Computed values

the aqueous equilibrium [Cu(C6H4O2)(H2O)2] ⇌ [Cu(C6H4O2)(OH)(H2O)]⁻ + H⁺, ligand, in any protonation state: catecholate | ωB97M-V/SMD//B3LYP-D4 with 12 explicit outer waters (remark: this method missed its lab check; the method's mean absolute error on like measurements is 1.6 log units; a ligand is largely a radical, so the oxidation state is only formal) | −log Ka at 25 °C: 2.8 | standard reaction Gibbs energy at 25 °C: 16.1 kJ/mol
amorphous Al2O3 film surface with an areal OH density of 7.2/nm², reaction O-H* + Mo(NtBu)2(NMe2)2 → O-Mo(NtBu)2(NMe2)* + HNMe2 (Mo(NtBu)2(NMe2)2 = bis(tert-butylimido)bis(dimethylamido)molybdenum) at a full inhibitor layer of butylphosphonic acid (bound by BuPO3H2 + OH* → PC4H10O3* + H2O; 5.4 per nm²), 1.11 nm² surface unit cell | HSE06-D3(BJ)//r2SCAN+rVV10 (remark: not checked against measurements; from a constrained structure, not a true saddle; one patch of a glass that a learned potential made; the reference layer relaxed to a lower form; the slab has a lower form) | apparent activation energy relative to the separated reactants: 17.63 eV | transition-state destabilization by the inhibitor (positive if raised), inhibited minus uninhibited surface at their respective best sites: 18.83 eV
gaseous Sn(NEtMe)4 | PBE0-D3(BJ) | dipole moment: 0.57 D | HOMO energy level: -5.69 eV | calculated HOMO–LUMO gap: 5.45 eV | zero-point vibrational energy (ZPVE): 1156.3 kJ/mol | standard entropy S° at 298 K: 709 J/(mol K) | harmonic frequency of the strongest IR band: 2947 1/cm
amorphous InGaZnO4 (cooled at 270 K/ps), O atom (bonded to 4 In; 3.51 Å from the defect) at an O vacancy (charge 0; the missing O was bonded to 3 In and 1 Ga; nearest metals In at 1.5 Å, In at 2.1 Å, In at 2.4 Å, Ga at 2.8 Å and In at 3.7 Å) | LAK on r2SCAN geometries (remark: such values missed their lab check; a learned potential made the glass) | NQCC C_Q for ¹⁷O: -2.12 MHz
monoclinic (P21/c) HfO2 with Y on 12.5% of the cation sites and Nb on 12.5% of the cation sites, stress-free, one quasi-random Hf24Y4Nb4O64 cell | r2SCAN+rVV10 | mean static dielectric constant at fixed strain: 19.2 | smallest principal component of the clamped static dielectric tensor: 15.4 | intermediate principal static dielectric constant (strain-clamped): 20.1 | highest principal component of the static clamped-strain permittivity: 22.1
polar o-ZrO2 with 3.12% of the cations replaced by Sr and 1.56% of the O sites left vacant as compensation, (111)-oriented film, ε = +1% (biaxial), one Zr31SrO63 special quasirandom structure, monodomain, x1 along the long cell axis, x3 along P referenced to fluorite | r²SCAN (remark: not checked against measurements) | elastic stiffness C44: 79 GPa | elastic stiffness C55: 67 GPa | elastic stiffness C66: 100 GPa
vacancy-compensated, anion-doped Pca2₁ Hf0.5Zr0.5O2 with N on 3.12% of anion sites and 1.56% of O sites empty, zero pressure, single Hf16Zr16O61N2 SQS realization, uniform (no nucleation or domain walls) switching through the tetragonal phase | PBEsol (remark: the same calculation in r2SCAN+rVV10 missed its lab check; real films switch at far lower fields) | forward intrinsic coercive field (maximum-slope estimate from the switching path): 12.7 MV/cm | ideal coercive field from the steepest point of the switching energy profile, backward: 9.5 MV/cm
aqueous cleavage of the Ge-Ge bond of GeH2(GeH3)-GeH3 (a cluster model of germanium) by HO2⁻ (keeping its O-O bond), direct reaction in 1 M etchant without forming an adduct, 3 extra explicit solvent waters | PBE0-D3(BJ)/SMD//B3LYP-D4 (remark: this method missed its lab check; the change with temperature is unreliable; ωB97M-V's barriers for Ge and SiGe are far above those from measured etch rates) | log10(k_Eyring/s⁻¹) per bond at 80 °C with 1 mol/L etchant: -4.2
GaN (gallium mononitride), O_N–Ge_Ga complex, lowest formation energy configuration for each q | HSE06 (remark: not checked against measurements) | V_rel (q = 0): 4.5 Å3 | biaxial strain coefficient of the formation energy, (001) plane, tensile strain positive, charge state q = 0: -124 meV/% | strain derivative of the defect formation energy for uniaxial stress along [100] (tensile strain positive), charge state 0, minimum over defect orientations: -72 meV/% | strain derivative of the defect formation energy for uniaxial stress along [100] (tensile strain positive), charge state 0, maximum over defect orientations: 18 meV/%
clean Cu(111) surface, inhibitor layer of imidazole (bound by imidazole → C3H3N2* + ½ H2), 1.48 nm² surface unit cell | rev-vdW-DF2//r2SCAN+rVV10 (remark: r2SCAN+rVV10 missed its lab check on layers' densities and losses) | reaction energy per added molecule from 0 to 0.7 per nm²: -0.48 eV | reaction energy per added molecule from 0.7 to 1.3 per nm²: -0.41 eV | reaction energy per added molecule from 1.3 to 2 per nm²: -0.44 eV | reaction energy per added molecule from 2 to 2.7 per nm²: -0.27 eV | reaction energy per added molecule from 2.7 to 3.4 per nm²: -0.44 eV | reaction energy per added molecule from 3.4 to 4 per nm²: -0.32 eV
amorphous In-Ga-Zn-O (In:Ga:Zn = 4:2:3), In atom (neighbours O at 2.07, 2.12, 2.18 and 2.19 Å; H at 1.78 Å; nearest metal Zn at 3.20 Å; 1.78 Å from the defect) at interstitial H (charge -1; as H on metal; nearest metals In at 1.8 Å, Zn at 1.8 Å, Ga at 2.8 Å, In at 2.9 Å and Zn at 3.0 Å) | r²SCAN (remark: such values missed their lab check, which had only other elements; a learned potential made the glass; usually not the lowest form at this charge; the sign means little, as η is near 1) | indium-115 quadrupolar coupling C_Q: -216 MHz | electric-field-gradient (EFG) asymmetry η: 0.96
alpha-quartz silicon(IV) oxide [P3221, No. 154], P_O center, lowest formation energy configuration for each q | DD-r2SCAN (remark: the supercell may bias an open shell's anisotropy; not checked against measurements) | minimum principal component of the elastic dipole tensor for q = 0 (positive = expansive): 2.0 eV | P2 (q = 0), elastic dipole tensor eigenvalue with P1 ≤ P2 ≤ P3 (positive for expansion): 3.9 eV | maximum eigenvalue of the elastic dipole tensor Pij for q = 0 (positive = expansive): 11.7 eV
interstitial H atom close to the interface between SiO2 and Si(001) (model no. 2), interface 2, 0.1 Å deep in Si, 2 bonded Si neighbours when charged +1, 1 when charged -1 | r²SCAN (remark: one site in one model; one charge is only metastable; the same calculation in HSE06 missed its lab check) | Fermi energy relative to the Si VBM at which charge states 0 and -1 are equally stable: 0.91 eV
MoSi2 (moly disilicide) [I4/mmm, No. 139], Al_Mo center | PBEsol (remark: not checked against measurements; may not be converged with the cell's size) | defect formation energy relative to the lowest-energy Al site at the Mo-rich limit where a native defect becomes spontaneous: 7.14 eV | defect formation energy relative to the lowest-energy Al site at the Si-rich limit where a native defect becomes spontaneous: 0.00 eV | relative formation energy of Al (most stable site = 0) at chemical potentials midway between the two limits: 2.82 eV
diamond cubic Si [Fd-3m], Sb on Si's site next to interstitial H, charge 0, C3v symmetry, local vibrational mode: the highest of 2, mainly a stretch of Si-H | r²SCAN | vibrational frequency in the harmonic approximation: 1733 1/cm | harmonic wavenumber for a supercell of 64 lattice sites with single-k-point sampling: 1701 1/cm | harmonic wavenumber with deuterium substituted for the hydrogen atom of the defect: 1241 1/cm | harmonic vibrational frequency with silicon-30 substituted for silicon-28 at a site 1.56 Å from the defect's hydrogen atom: 1732 1/cm
amorphous In-Ga-Zn-O (In:Ga:Zn = 1:2:1), O atom (neighbours Ga at 1.88 Å (which has 3 O), In at 2.10 Å (6 O), In at 2.24 Å (6 O); 3.44 Å from the defect) at an O vacancy (charge +1; the missing O was bonded to 1 In, 1 Ga and 1 Zn; nearest metals Ga at 1.9 Å, Zn at 2.0 Å, In at 2.9 Å, Ga at 3.1 Å and Ga at 3.2 Å) | r²SCAN (remark: not checked against measurements; a learned potential made the glass; this form is never the stable one in HSE06) | one-third of the trace of the ¹⁷O hyperfine tensor: -52.5 MHz | ¹⁷O hyperfine principal value (smallest in magnitude): -38.7 MHz | principal value of A(¹⁷O) with the second-largest magnitude: -39.1 MHz | largest-magnitude ¹⁷O A-tensor principal component: -79.9 MHz
bare wz-ZnO(10-10), reaction Zn* + 2 CH3COOH(g) → Zn vacancy holding 2 H + Zn(CH3COO)2(g) at a top Zn atom (originally bonded to 3 O), surface unit cell of 1.34 nm² | HSE06-D3(BJ)//r2SCAN+rVV10 (remark: r2SCAN+rVV10 missed its lab check on which materials etch) | total reaction energy per atom removed: -0.27 eV
β-Si3N4(0001) with 6.0 NH2 and 6.0 NH per nm², etch step (*N)2SnF2 + HCl(g) → (*N)SnClF2 + *NH (HCl breaking the Sn-N back bond; once the site has reacted with 1 HF; Sn in place of the reacting Si atom; the site also has a dative bond to *NH2), 1.50 nm² cell | transition-state theory on r2SCAN+rVV10 (remark: this method missed its lab check on barriers; a higher saddle may lie on the way) | log10 of the reaction rate per free site in s⁻¹ from the gas phase at 1 Torr and 250 °C: -16.7 | log10 of the reaction rate per free site in s⁻¹ from the gas phase at 1 Torr and 600 °C: -9.2
gas-phase reaction AlCl2(NEtMe) → AlHCl2 + MeN=CHMe | transition-state theory on ωB97M-V//PBE0-D3(BJ) (remark: not checked against measurements; the saddle lies below the separated products) | log10(k∞/s⁻¹) at 200 °C: -3.3 | log10(k∞/s⁻¹) at 300 °C: -0.4 | log10(k∞/s⁻¹) at 400 °C: 1.6
Mo(110) with 0.9 Br per nm² on its terrace, etch step *MoBr3 + *Br → MoBr4(g) (the Mo is an adatom, and takes Br from the terrace), 1.12 nm² cell | r2SCAN+rVV10 (remark: not checked against measurements; the open-shell product is less sure) | E_des (from the most stable adsorbed form found): 6.64 eV
TiN (titanium(III) nitride) [Fm-3m, No. 225], He at a vacancy trap on the Ti sublattice, 6-fold N-coordinated He, E_f(V_Ti) included, relative to He(g) and removed Ti in its elemental phase | RPBE on rescaled r2SCAN geometries (remark: not checked against measurements) | solution energy E_sol excluding zero-point energy: 4.11 eV | ZPE-corrected solution energy (ZPE from r2SCAN): 4.22 eV
InAs (indium monoarsenide), Mg_In center, -1 charge state, 1 × 10²⁰ defects per cm³, excluding phonon scattering by free carriers | PBEsol (partly with r2SCAN force constants) + T-matrix and Boltzmann transport (remark: the same calculation in r2SCAN missed its lab check on dopants that give free carriers; the defect's scattering is probably a little low; the change in the bonds probably reaches beyond the atoms calculated; the host's gap nearly or wholly closes in this functional) | mode-averaged phonon-defect scattering rate at 0.5 THz with only the interatomic force constants (IFCs) perturbed: 0.054 ns⁻¹ | mode-averaged phonon-defect scattering rate at 1 THz with only the interatomic force constants (IFCs) perturbed: 2.6 ns⁻¹ | mode-averaged phonon-defect scattering rate at 1.5 THz with only the interatomic force constants (IFCs) perturbed: 22 ns⁻¹ | mode-averaged phonon-defect scattering rate at 2 THz with only the interatomic force constants (IFCs) perturbed: 18 ns⁻¹
m-hafnium(IV) oxide, Ti_i center, charge +3, spin 1/2, about C1 symmetry, nucleus: Hf with 7 O at 1.99 to 2.34 Å and 1 Ti at 2.57 Å, 2.57 Å from the atom with the most spin | DD-PBE0 on HSE06 geometries | net unpaired spin inside the atomic Voronoi polyhedron: 0.061 electrons
gas-phase DEA reaction GeFBr3 + e⁻ → GeBr3⁻ + F | ωB97M-V//ωB97X-D3(BJ) (remark: not checked against measurements) | thermodynamic threshold (T = 0 K): 1.06 eV
free-standing wurtzite (P6_3mc) AlN(11-20) slab with 8 cation layers, uncovered surfaces | one-shot HSE06 on r2SCAN+rVV10 orbitals and geometries (remark: this method missed its lab check; the k-mesh can miss a band edge) | bulk-referenced ionization potential (average of the two surfaces): 6.81 eV
6-cation-layer rutile (P42/mnm) SnO2(101) slab in vacuum, HF adsorbed on both faces, 3 per 27 Å² on each | r2SCAN+rVV10 (remark: not checked against measurements) | mean interplanar spacing of cation planes 1 and 2 over both film surfaces, indexed from each surface inwards: 2.659 Å | mean interplanar spacing of cation planes 2 and 3 over both film surfaces, indexed from each surface inwards: 2.652 Å | mean interplanar spacing of cation planes 3 and 4 over both film surfaces, indexed from each surface inwards: 2.655 Å
thermal ALD of NiSi on Ni/Si-terminated NiSi(111) from Ni(CO)4, then SiH2I2, doses: 10 Pa for 2 s then 100 Pa for 10 s, with 5 s purges | a mean-field microkinetic model on optB88-vdW//rev-vdW-DF2 (worse than guessing on published processes) (remark: this model missed its lab check; growth from the precursor alone may be false; the model has no sink for the precursor's carbon, so any that stays limits growth; some by-products' volatility is assumed; self-limited growth, with solid SiC favoured) | net Ni atom uptake per ALD cycle at 200 °C: 5.6 atoms/nm² | net Si atom uptake per ALD cycle at 200 °C: 5.6 atoms/nm²
gaseous PI3, name: phosphorus triiodide | ωB97M-V//ωB97X-D3(BJ) | VIE: 8.99 eV
[Ir(OH)4(H2O)2] in water, octahedrally coordinated, doublet spin state | ωB97M-V/SMD//B3LYP-D4 with no outer waters | highest occupied molecular orbital (HOMO) energy: -9.071 eV | LUMO energy (may be a diffuse state): -0.958 eV | gas-to-solution transfer energy (continuum solvent model): -165.7 kJ/mol | dipole moment: 6.54 D
CH3F adsorbate on RuAl(100), Al-terminated | detailed balance with unit sticking on optB88-vdW//rev-vdW-DF2 (remark: the same calculation in rev-vdW-DF2 missed its lab check on binding energies) | log10 of the thermal desorption rate constant k_des in s⁻¹ at 200 °C: 11.6 | log10 of the thermal desorption rate constant k_des in s⁻¹ at 300 °C: 12.1 | log10 of the thermal desorption rate constant k_des in s⁻¹ at 400 °C: 12.3
Ir4Ca3Si4 [I-43m, No. 217], crystal structure from r2SCAN | r2SCAN + SOC + Boltzmann transport with a constant relaxation time (remark: the same calculation in r2SCAN missed its lab check on Hall coefficients for a constant mean free path) | ordinary Hall coefficient R0 in the weak-field limit at 295 K (negative for electron-like carriers): -17.3 ×10⁻¹⁰ m³/C
gas-phase reaction MoO2Br2 + SiH(OSiH3)3 → MoO2(Si(OSiH3)3)Br + HBr, second reactant: a molecular model of a hydride; surface modeled: silica | ωB97X-D3(BJ) | new H–Br bond length in the second product: 1.42 Å | Mayer bond order between the newly bonded H and Br atoms in the second product: 0.99